DFT results

When YScIr$_{6}$B (space group F-43m, cubic) is calculated with r²SCAN, the volume is 14.8 Å³ per atom.
When the (10-11) surface of Y4Ir2Pd (space group R-3m) (8.2 Å film) is calculated with r²SCAN, the mean distance to the nearest neighbour is 2.777 Å, the distance between the film's outermost nuclei is 7.159 Å and the shortest distance between two atoms is 2.716 Å.
We ran vdW-DF-C09 on the neutral Ba vacancy (VBa) (site 2 of 2) in Ba$_{8}$AgAs$_{5}$ (space group I-4, tetragonal) (28-atom cell, from the pure elements) (remark: doubtful: it includes the strain energy of another functional's geometry) and found that its defect formation energy is 2.92 eV.
We ran r²SCAN on the (11-20) PdNiIn$_{2}$Bi surface (space group P3m1, trigonal) (4.5 Å film) and found that its theoretical band gap is 0.00 eV.
When a Sn-on-vanadium substitution (Sn$_{V}$) in V$_{2}$NAs (space group P6$_{3}$/mmc, hexagonal) (1 in 16) is calculated with PBEsol, the density of states within about 0.4 eV of the Fermi level is 0.753 states/eV per atom.
When Nb substituting for Ir in L10 VIr (space group P4/mmm) (1 in 16) is calculated with HSE06 (remark: doubtful: it includes the strain energy of another functional's geometry), the substitution energy is 0.20 eV.
We ran r²SCAN on a (101) film of Zr3Fe2Au (about 9 Å thick (on the ordered crystal's own axes), with Mn for the outermost Fe) (remark: doubtful) and found that its work function is 3.67 eV.
When a neutral Li interstitial defect (Li$_{i}$) in PbVAsO$_{6}$ (space group P312, trigonal) (27-atom cell) is calculated with MGGAC, the net spin moment of the cell is 0.985 μB and the largest spin moment on one atom is 0.371 μB.
We ran WC on TiMnRhCo (space group F-43m) and found that its density of states within about 0.2 eV of the Fermi level is 0.442 states/eV per atom, its mean Fermi velocity is 3.015 10⁵ m/s, its spin polarisation near the Fermi level is 20.94 % and its largest spin moment on one atom is 3.306 μB.
When AuAgCuIn$_{3}$ (space group C2/m, monoclinic) is calculated with MACE-MPA-0 (machine-learned potential), the volume is 20.6 Å³ per atom.
When neutral antisite Ag on the Y sublattice (AgY) (site 2 of 3) in CaY$_{3}$Ag$_{4}$ (space group P4/mmm, tetragonal) (32-atom cell, from the pure elements) is calculated with r2SCAN+rVV10, the defect formation energy is 1.11 eV.
When the (0 1 0) Ba$_{2}$PtPd surface (space group P2$_{1}$/m, monoclinic) (6.9 Å film) is calculated with HSE06, the ionization potential is 2.61 eV.